Computed values

K2Cu3(SeO3)4 (P-1) by HSE => calculated minimum direct band gap 3.62 eV
C5H16Cl2O9P2Zn (P-1) by HSE => calculated minimum direct band gap 6.30 eV, calculated energy gap including spin-orbit interaction 6.26 eV